Computed values

At the HSE06 level, a Se dopant on a Cl site (site 2 of 2) in ordered AgCl0.75Br0.25 (I-42m) (site fraction 1/12) (remark: doubtful: the k-mesh, or the interpolation on it, may be too coarse) shows a substitution energy E_sub of 2.1 eV. According to r2SCAN, Nb2MnSi2 (P4/mbm) (remark: not the ground state) has a mean density of states in a window of roughly ±0.4 eV centred on E_F of 0.418 states/eV per atom, a spin polarization near E_F of 29.54 % and a maximum site-projected spin moment of 3.459 μB. At the r2SCAN level, neutral antisite Bi on the Te sublattice (site 1 of 2) in Y6Ge2BiTe3 (C2/m) (36-atom cell, μ_i = μ_i(pure element)) shows a ΔE_f of 1.2 eV. At the r2SCAN level, neutral antisite Zn on the Cu sublattice (14-fold site) in TaCu3Zn2 (P4/mmm) (24 atoms/cell) shows a mean density of states in a window of roughly ±0.4 eV centred on E_F of 0.366 states/eV per atom. According to HSE06, a (100)-oriented Nb4Ru5Ir surface (P-1) (thickness t = 8.9 Å) has a mean density of states in a window of roughly ±0.2 eV centred on E_F of 0.453 states/eV per atom. At the PET-MAD-S 1.6 (machine-learned potential) level, Y2ScInN (P4/mmm) shows a cell volume per atom of 21 Å³ per atom. At the WC level, a neutral Au vacancy (site 1 of 4) in La3Au8Al3 (P-1) (28-atom cell) shows a mean density of states in a window of roughly ±0.4 eV centred on E_F of 0.553 states/eV per atom. At the r2SCAN+SOC level, a (0001)-oriented Y2Pt6P surface (R-3m) (thickness t = 5.7 Å) (remark: doubtful) shows a mean density of states in a window of roughly ±0.2 eV centred on E_F of 0.342 states/eV per atom. At the r2SCAN level, a (110)-oriented V3Al surface (Fm-3m) (thickness t = 6.4 Å) shows a workfunction of 4.6 eV. According to TM, a (010)-oriented Fe2HfSi2 surface (Pbcm) (thickness t = 3.5 Å) (remark: doubtful) has a magnetization M of 0.2 Bohr magnetons per atom. According to r2SCANh, LiZrPdAl (F-43m) has a calculated max. energy gap near E_F of 1.326 eV and a calculated E_LUMO − E_HOMO of 1.326 eV. At the PBEsol level, Ti2Pt3 (Cmcm) shows a mean density of states in a window of roughly ±0.2 eV centred on E_F of 0.653 states/eV per atom, a Hill shear modulus of 65.65 GPa, a Hill Young's modulus E_H of 178.5 GPa, a polycrystalline Poisson's ratio ν (Hill average) of 0.359, a polycrystalline P-wave velocity of 4.493 km/s and a shear sound speed (polycrystalline) of 2.105 km/s. According to LDA, PtSnMoS6 (P312) has a calculated band-gap energy of 0.3 eV. According to HSE06, Sc5CO5 (C2/m) (remark: doubtful: it includes the strain energy of another functional's geometry) has an E_f of -3.0 eV per atom. According to PBEsol, a neutral He interstitial in AlSb (P42/mnm) (32-atom cell, Al-rich) has a ΔE_f of 0.3 eV. According to r2SCAN, neutral antisite Ca on the Ga sublattice (4-fold site) in CaGa2Al (Pnma) (32-atom cell, μ_i = μ_i(pure element)) has a ΔE_f of 1.8 eV. According to PBEsol, a Ga dopant on a Sn site (site 1 of 3) in ordered Sn0.3Ge0.1Si0.6 (Cm) (site fraction 1/9) has a substitution energy E_sub of 0.0 eV. According to LDA, a film, in (100) orientation, of Na3H2I (~9 Å thick, indexed on the ordered crystal's axes, outermost Na replaced by Ag) has an ionization potential (IP) of 5.8 eV. At the rev-vdW-DF2 level, a P dopant on a Te site (site 2 of 4) in ordered Hf0.75Zr0.25SeTe (P3m1) (site fraction 1/12) shows a mean density of states in a window of roughly ±0.4 eV centred on E_F of 0.260 states/eV per atom. At the RPA@PBEsol level, FeCoB2 (Amm2) (remark: doubtful: it includes the strain energy of another functional's geometry) shows an alloy formation enthalpy from the Cmcm parent compounds FeB and CoB of 10.80 meV/atom. At the PBEsol level, Ca3Ag3AsP2 (P-6) (remark: doubtful) shows a static relative permittivity of 27. At the r2SCAN+SOC level, a (110)-oriented SrAu3Sn2 surface (C2/m) (thickness t = 9.2 Å) shows a workfunction of 3.6 eV. According to v2-sregTM, a film, in (110) orientation, of CaNbRh2 (~9 Å thick, indexed on the ordered crystal's axes, outermost Ca replaced by Sr) has a mean density of states in a window of roughly ±0.2 eV centred on E_F of 0.790 states/eV per atom. According to vdW-DF-cx, a neutral Sn interstitial in ZnSn2 (Fm-3m) (24-atom cell, Sn-rich) (remark: doubtful: it includes the strain energy of another functional's geometry) has a ΔE_f of 1.5 eV.